Sc3SbS3 (Cm) | HSE06 hybrid DFT (remark: doubtful) | harmonic average of the effective mass of holes over crystal directions 1.015 m_0
KLiNb₂O₆ (No. 146) | TM (remark: doubtful) | harmonic average of the effective mass of holes over crystal directions 2.406 m_0
Ag2CaSrCl6 (R3) | r2SCAN meta-GGA (remark: doubtful) | harmonic average of the effective mass of holes over crystal directions 1.613 m_0
Sr₄CaS₅ (No. 139) | rSCAN | harmonic average of the effective mass of holes over crystal directions 0.559 m_0
AcAgOS (No. 129) | r2SCAN meta-GGA | harmonic average of the effective mass of holes over crystal directions 0.592 m_0
Be₂CdZnO₄ (No. 156) | GAM | harmonic average of the effective mass of holes over crystal directions 0.973 m_0 | polycrystalline shear modulus in the Voigt-Reuss-Hill approximation 37.76 GPa | Hill-averaged Young's modulus 102.9 GPa | second-order elastic constant C11 150.2 GPa | second-order elastic constant C12 96.89 GPa
PbGaAlO₄ (No. 125) | revTPSS | harmonic average of the effective mass of holes over crystal directions 0.885 m_0
BaMgN₁₂ (No. 22) | r2SCAN meta-GGA (remark: doubtful) | harmonic average of the effective mass of holes over crystal directions 2.053 m_0